Simulation summary

We ran DFT (PBEsol) on LiH3Si2O6 (space group No. 43) and found that its elastic Debye temperature is 540.7 K.
When La6P5S (space group No. 12) is calculated with DFT (PBEsol), the elastic Debye temperature is 330.1 K.